At the HSE06 ΔSCF on r2SCAN+rVV10 geometries level, a surface O atom (bonded to 2 H; accepting an H bond from O, donating 2 H bonds to O; 1.5 Å above the adsorbate-free surface's top heavy atom) beside reacted acetic acid (split into C2H3O2 (on Al) and H (on O)) on AlN(0001), with OH on three in four of the top Al atoms and H2O on the rest (coverage 1.00 per nm²) (remark: its lab check passed, but had no case like this; the slab has an unscreened polarization field; the surface is metastable, as it has a lower form; the slab's own field lowers the top's lines by roughly 0.55 eV against the substrate's; other products may be lower) shows an O 1s core-level binding energy (CLBE, from the surface's pre-adsorption vacuum level, aligned to one measured peak) of 537.53 eV.
At the r2SCAN ΔSCF on r2SCAN+rVV10 geometries level, a C atom (bonded to H and 2 C; one of 5 alike) of intact adsorbed aniline on hydroxylated α-Al2O3(1-102) surface with 4.1 terminal and 4.1 bridging OH groups per nm² (adsorption density 0.82 nm⁻²) shows a C 1s core-level binding energy (CLBE, from the surface's pre-adsorption vacuum level, aligned to one measured peak) of 289.69 eV.